First-principles data

With r²SCAN, we obtain for the (001) surface of CsBeF3 in P212121 (19.4 Å film) an E_surf of 0.15 J m⁻².

With r²SCAN, we obtain for a neutral Ge vacancy (V_{Ge}) (site 3 of 4) in ordered Sn0.125Ge0.75Si0.125 in Amm2 (32-atom cell) a mean outward displacement of first-shell atoms from the defect site of -0.117 Å and a maximum host-atom displacement Δr_max of 0.128 Å.

Calculations on the (11-20) surface of RbKZn2P2 in P-3m1 (10.1 Å film) with HSE12 yield a valence band maximum below the vacuum level of 4.26 eV.

With PBEsol+DMFT, we obtain for Pt3Co in I4/mmm a largest lasting magnetic moment of any d shell in the paramagnetic regime of 1.510 μB and a max. d-shell μ_inst of 1.872 μB.

With HSE06, we obtain for Mg substituting for Ag in Pt6AgSn in P4/mmm (1 in 4) an energy of substitution of -2.96 eV.

Calculations on CaHgI2 in R-3m with r²SCAN (remark: doubtful: it relaxed to a cell whose proportions differ from the given one's by over 8%) yield a formation energy per atom of -1.45 eV/atom.

Calculations on a neutral Se vacancy (V_{Se}) in uranium oxyselenide in P4/nmm (24-atom cell) with GGA-PBEsol yield a mean outward displacement of first-shell atoms from the defect site of -0.035 Å and a maximum host-atom displacement Δr_max of 0.088 Å.

With r²SCAN, we obtain for NiIrSr2O6 (100) in I4/m (10.9 Å film) an average distance from each atom to its closest neighbor of 2.018 Å, a film thickness measured between the outermost atomic centers of 10.31 Å and a separation of the closest pair of atoms of 1.778 Å.

Calculations on VTiN in P4/nmm with GGA-PBEsol yield an average volume per atom of 10.8 Å^3/atom.

With LDA, we obtain for Cd substituting for In (Cd_{In}) in HInO2 in P213 (1 in 8) a total magnetic moment per cell of 1 μB and a maximum local spin moment of 0.169 μB.

With GGA-PBEsol, we obtain for CaInN in P4/nmm an average volume per atom of 17.8 Å^3/atom.

Calculations on Au substituting for Cu in AgCuF6 in R-3 (1 in 4) with r²SCAN yield a total magnetic moment per cell of 2 μB.

With r²SCAN, we obtain for Ti3Se4 in C2/m a lattice parameter a of 13.52 Å, a b lattice parameter of 3.559 Å, a c-axis lattice parameter of 6.492 Å, a ρ_calc of 5.556 g/cm^3, an average distance from each atom to its closest neighbor of 2.555 Å and a β (conventional cell) of 118.5 degrees.

With GGA-PBEsol, we obtain for the (100) surface of IrSbS in Pca21 (12.1 Å film) a valence band maximum below the vacuum level of 4.93 eV.

Calculations on CuNiCo in P4/nmm with GGA-PBEsol yield an average volume per atom of 10.7 Å^3/atom.

With DD-PBE0, we obtain for GaAl2BP4 in P3m1 a theoretical widest gap in the density of states around EF of 1.425 eV and a theoretical highest occupied to lowest unoccupied eigenvalue gap of 1.425 eV.